DFT results

Task: estimate the SevenNet-l3i5 (machine-learned potential) result for neutral interstitial O (O_i) in Al4ZnMgO8 (F-43m, cubic) (28-atom cell, from the pure elements).
Answer: formation energy 2.77 eV

Q: What does DFT (PBE) give for the (110) surface of Li2ScAg2 (C2/m) (10.4 Å film) (remark: doubtful: it includes the strain energy of another functional's geometry)?
A: The surface energy is 0.89 J/m².

Q: What does DFT (PBE) give for B1 SrTe (remark: doubtful: it includes the strain energy of another functional's geometry)?
A: The formation energy is -1.75 eV per atom.

Task: estimate the DFT-LDA result for Br substituting for Te (next to 6 Bi) in a sheet of GeBi2Te4 (under +3% of biaxial strain in its plane, 6.25% Br) (remark: doubtful: the moment doesn't fit the electron count, so bands are partly filled on this k-mesh).
Answer: net spin moment of the cell 0.554 μB and largest spin moment on one atom 0.060 μB

Q: What does r2SCAN meta-GGA give for the (1 0 0) cubic GeTe surface (Fm-3m, cubic) (6.0 Å film) (remark: doubtful: the cells may differ in a second way, such as a distortion that only some of them made, so their differences needn't come from the stated change)?
A: The electron affinity is 3.42 eV.
Experimentally, GeTe (R3m) has an electron affinity of 4.2 eV (2e+20 carriers per cm³, from Al-Al2O3-GeTe junction, tunnelling).

Q: What does DFT (PBEsol) give for the (1 0 0) HfSiO surface (P4/nmm, tetragonal) (8.2 Å film) (remark: doubtful)?
A: The density of states within about 0.2 eV of the Fermi level is 0.345 states/eV per atom.

Task: estimate the DFT (PBE) result for FeSb (P63/mmc, hexagonal).
Answer: lattice constant a 4.045 Å, lattice constant c 5.004 Å, density 8.317 g/cm³, mean distance to the nearest neighbour 2.576 Å and shortest distance between two atoms 2.502 Å
In the lab, it shows a = 4.064 Å (hexagonal, X-ray diffraction) and a density of 8.05 g/cm³ (hexagonal, X-ray diffraction).

Q: What does PET-OMat-S (machine-learned potential) give for a Ga atom occupying an Al lattice site (Ga_Al) (site 1 of 3) in Al6Zn (R-3m, rhombohedral) (1 in 24)?
A: The substitution energy is 0.12 eV.

Q: What does DFT (PBEsol) give for the (1 0 0) VTaO4 surface (Cmmm, orthorhombic) (9.8 Å film)?
A: The work function is 4.19 eV.

Q: What does DFT (PBE) give for the (0001) α-quartz GeO2 surface (P3121, trigonal) (7.7 Å film)?
A: The calculated smallest direct gap is 2.594 eV.
As measured, bulk GeO2 (hexagonal, quartz type, P3121) has a band gap of 6.6 eV.

Q: What does DFT (PBEsol) give for the (0001) GaInO3 surface (R-3, rhombohedral) (18.8 Å film)?
A: The mean distance to the nearest neighbour is 1.988 Å, the distance between the film's outermost nuclei is 16.73 Å and the shortest distance between two atoms is 1.918 Å.

Task: estimate the vdW-DF2 result for a Te atom occupying a Se lattice site (Te_Se) (next to 3 Ta) in MoTaSe4 (P-6m2, hexagonal) (1 in 16) (remark: doubtful: it includes the strain energy of another functional's geometry).
Answer: substitution energy 0.99 eV

Q: What does DFT-LDA give for a film, in (100) orientation, of FeLiAs (about 8 Å thick, with Na for the outermost Li)?
A: The net magnetic moment is 0.43 μB per atom.

Q: What does DFT (PBEsol) give for Ta2Mo2CN (I-4m2)?
A: The lattice constant a is 4.334 Å, the lattice constant c is 8.026 Å, the density is 12.77 g/cm³, the mean distance to the nearest neighbour is 2.092 Å and the shortest distance between two atoms is 2.091 Å.

Q: What does DFT (PBE) give for zinc-blende GaSb (F-43m) (remark: doubtful: the pseudopotential, basis or grid may have caused an error)?
A: The elastic Debye temperature is 152.7 K.
When GaSb (F-43m) is measured, the Debye temperature is 265 K (bulk value).

Task: estimate the RPBE result for a Sn atom occupying a Ti lattice site (Sn_Ti) in cubic TiSrO3 (1 in 8).
Answer: calculated widest gap near the Fermi level 2.055 eV and calculated gap between filled and empty levels 2.055 eV
Experimentally, undoped TiSrO3 (Pm-3m) has a band gap of 3.2 eV (298 K).